{"compound": "crystalline Mo3ZrC4 on amorphous HfSiO4", "method": "DFT-r2SCAN", "remark": "a learned potential made the glass", "work function of the parted electrode [eV]": 3.737, "unrelaxed work of separation [J/m²]": 1.029}
{"compound": "Be in place of Ge or Si at the interface of Si on Si0.75Ge0.25(001)", "system": "1.66×10¹⁴ per cm²", "method": "DFT-HSE06", "remark": "the alloy is an ordered stand-in", "segregation energy (from the interior of Si0.75Ge0.25) [eV]": 0.00, "segregation energy (from the interior of Si) [eV]": -0.31, "partition energy (inside Si less inside Si0.75Ge0.25) [eV]": 0.32}
{"compound": "F-43m CdSe(110) on Fd-3m Ca2Ta2O7(110)", "method": "r2SCAN+rVV10 with HSE06 band edges", "valence offset (film less substrate) [eV]": 0.26, "conduction offset (film less substrate) [eV]": -2.07}
{"compound": "amorphous Hf₂Sc₂O₇ deposited on ML WS₂", "method": "r2SCAN with hybrid band edges", "remark": "a learned potential made the glass; this method failed its lab check", "electron barrier [eV]": 2.229, "hole barrier [eV]": 1.76}
{"compound": "trigonal La₂O₃ (0001) with a hexagonal MoTe₂ (0001) overlayer", "method": "r2SCAN+rVV10 with HSE06 band edges", "valence offset (film less substrate) [eV]": 1.41, "conduction offset (film less substrate) [eV]": -2.65}
{"compound": "Ni3Si on Si(001), with segregated B", "method": "DFT-r2SCAN", "interface energy [J/m²]": 0.82}
{"compound": "amorphous Hf₀.₆Zn₀.₄O₀.₉₇N₀.₄₂ deposited on Si", "method": "dielectric-dependent PBE0", "remark": "a learned potential made the glass; this method failed its lab check", "calculated insulator gap [eV]": 3.861}
{"compound": "4H-SiC (0001̄)–ScCu₂Ga interface", "method": "DFT-r2SCAN", "interface energy [J/m²]": 0.97}
{"compound": "crystalline IrNb deposited on amorphous ZrO₂, with 2 interfacial O atoms per nm²", "method": "r2SCAN with HSE06 band edges", "remark": "a learned potential made the glass; doubtful", "hole barrier [eV]": 3.688}
{"compound": "hexagonal AlN (101̄0) with a β-TeO₃ (101̄1) overlayer", "method": "r2SCAN+rVV10 with HSE06 band edges", "valence offset (film less substrate) [eV]": -1.79, "conduction offset (film less substrate) [eV]": -4.28}
{"compound": "TiSi₂ (010) (Cmcm)/tetragonal PbClF (001) interface", "method": "r2SCAN+rVV10", "remark": "this method failed a lab check: work of separation", "work of separation [J/m²]": 0.68}
{"compound": "crystalline Hf₃ScN₄ deposited on amorphous ZrO₂, with 2 interfacial O atoms per nm²", "method": "DFT-r2SCAN", "remark": "a learned potential made the glass; this method failed its lab check", "effective work function [eV]": 3.712}